{"compound": "amorphous In-Zn oxide (In:Zn = 1:2)", "system": "Zn atom (bonded to 3 O and 1 H; to 4 O without the defect; 1.76 Å from the defect) at an O vacancy with two H 4.3 Å away (charge 0; as two H on metals; the missing O was bonded to 4 In; the metals nearest to the vacant site are In at 2.2 Å, In at 2.7 Å, In at 2.7 Å, In at 2.9 Å and Zn at 3.0 Å)", "method": "r²SCAN", "remark": "such values missed their lab check; a learned potential made the glass; includes a lasting rearrangement of the glass", "quadrupole coupling C_Q of ⁶⁷Zn [MHz]": -23.4, "field-gradient asymmetry η": 0.55}
{"compound": "amorphous Ga-Zn-O with Ga:Zn = 1:1", "system": "Zn atom (bonded to 4 O; 3.71 Å from the defect) at an O vacancy holding one H (charge +1; as H on metal; the missing O was bonded to 1 Ga and 3 Zn; nearest metals Zn at 1.9 Å, Zn at 1.9 Å, Ga at 2.0 Å, Zn at 2.4 Å and Zn at 3.7 Å)", "method": "LAK on r²SCAN geometries", "remark": "such values missed their lab check; a learned potential made the glass", "quadrupole coupling C_Q of ⁶⁷Zn [MHz]": 33.2}